Simulation summary

## gaseous Ru(OMe)2⁺, doublet, cation of: dimethoxoruthenium
ωB97X-D3(BJ) results
remark: a ground state's spin is unsure
central atom–ligand distance d(Ru–O): 1.718 Å
oxygen–ruthenium–oxygen angle: 180 °

## complexed product pair [RuO3···Si(O)(OSiH3)3] from the reaction of RuO4 with Si(OSiH3)3 in the gas phase, doublet; second reactant: a molecular model of an E′ centre, which is a threefold Si with an unpaired electron; surface modeled: silica
ωB97X-D3(BJ) results
distance between the Ru and O atoms whose bond is broken in the reaction: 1.84 Å
Ru-O Mayer bond order (bond broken by the reaction): 0.87
d(Si–O) for the bond formed by the reaction: 1.67 Å
MBO(Si–O) for the bond formed during the reaction: 1.01

## gas-phase ligand exchange Ru(acac)2(CO)2 + SiH2Cl2 → Ru(acac)Cl(CO)2 + SiH2ClOC(CH3)(CHC(CH3)(O)), acac: acetylacetonate
ωB97X-D3(BJ) results
internuclear separation of the reacting Ru–O bond in the first reactant: 2.05 Å
Mayer bond order in reactant 1 of the Ru–O bond involved in the reaction: 0.96
q_Hirshfeld(Ru) in the first reactant: 0.45 e
length of the silicon–chlorine bond that reacts in the second reactant: 2.04 Å
Mayer bond order in reactant 2 of the Si–Cl bond involved in the reaction: 1.18
Hirshfeld (stockholder) charge of silicon in the second reactant: 0.35 e

## gaseous Ru(dmae)2⁻, doublet, anion of: bis(2-dimethylaminoethoxo)ruthenium
ωB97X-D3(BJ) results
central atom–ligand distance d(Ru–O): 2.056 Å
central atom–ligand distance d(Ru–N): 2.140 Å
nitrogen–ruthenium–nitrogen angle: 180 °
N-Ru-O bond angle (min.): 84 °
maximum N–Ru–O valence angle: 96 °
oxygen–ruthenium–oxygen angle: 178 °

## the gas-phase reaction Ru(C2H5)Cp(CO)2 + Si(OH)(CH3)(OSiH3)2 → Ru(OSi(CH3)(OSiH3)2)Cp(CO)2 + C2H6, second reactant: a molecular model of a silanol beside a methyl; surface modeled: a low-k organosilicate
ωB97X-D3(BJ) results
new Ru–O bond length in the first product: 2.05 Å
Ru–O Mayer bond order in the first product (new bond): 0.63
charge on Ru in the first product from Hirshfeld population analysis: 0.41 e
r_H–C (new bond in product 2): 1.10 Å
Mayer bond index for the H-C bond formed in the second product: 0.98

## gaseous Ru(OH)2⁺, quartet, cation of: dihydroxoruthenium
ωB97X-D3(BJ) results
remark: a ground state's spin is unsure
central atom–ligand distance d(Ru–O): 1.791 Å
oxygen–ruthenium–oxygen angle: 129 °

## gaseous RuO4
PBE0-D3(BJ) results
distance from the central Ru to the ligand O atom: 1.666 Å
intrinsic atomic orbital (IAO) charge of the central Ru atom: 2.01 e
atoms-in-molecules (AIM) charge of the central Ru atom: 2.47 e

## gaseous Ru(O)H2⁻, doublet, anion of: dihydridooxoruthenium
ωB97X-D3(BJ) results
d(Ru–O): 1.666 Å
central atom–ligand distance d(Ru–H): 1.644 Å
hydrogen–ruthenium–hydrogen angle: 112 °
H-Ru-O bond angle (min.): 117 °
maximum H–Ru–O valence angle: 118 °